Simulation summary

Compound	Space group	System	Theory	Result
calcium metatantalate (CaTa₂O₆)	C2/m, no. 12	spin polarisation off	GGA-PBE	formation energy from the elements -2.99 eV atom⁻¹
Br₃NaSr	R-3, no. 148	-	G0W0@r2SCAN, before the exciton	theoretical QP gap Eg (G₀W₀, no e–h interaction) 7.30 eV
CaN₂Zn₂	P-3m1, no. 164	-	r2SCAN, on the structure from HSE06	r2SCAN electronic dielectric constant ε∞ 7.01
Cl₇FeMn₂	P-1, no. 2	-	r2SCAN+rVV10	theoretical min. direct gap 0.64 eV
orthorhombic perovskite sodium iron trifluoride	-	-	r2SCAN+rVV10	net magnetization 0.00 μB/atom
Rh₃Sn	I4/mmm, no. 139	-	r²SCAN	maximum magnetic moment on an individual atom 0.45 μ_B; saturation magnetisation μ_0M_s 0.17 T; absolute spin polarisation at the Fermi level 52 %; E(lowest non-FM order) − E(FM) 7 meV per magnetic atom
CdInO₆V₂	Pmn2₁, no. 31	-	r²SCAN	volume per atom 10.7 Å^3/atom
N₃TaTi	Cmcm, no. 63	-	r²SCAN	volume per atom 9.9 Å^3/atom
Cu₃MnO₅	C222₁, no. 20	transition: Curie	PBE force theorem, mean field	Curie point from molecular-field theory with force-theorem exchange constants 255 K
Sn3Ge2O10	P42/mnm	-	r²SCAN	volume per atom 10.9 Å^3/atom
BiSmTe	P4/nmm, no. 129	-	r2SCAN+rVV10	formation energy from the elements -1.28 eV atom⁻¹
CdF₂K₄O₂	I4/mmm, no. 139	-	r2SCANh	net magnetization 0.00 μB/atom